DFT results

Sr(VO)2(PO4)2 [Fdd2, #43] / r2SCAN+U / elastic tensor component C11 143 GPa / elastic tensor component C12 62.1 GPa / elastic tensor component C13 102 GPa / elastic tensor component C22 237 GPa / elastic tensor component C23 75.2 GPa / elastic tensor component C33 233 GPa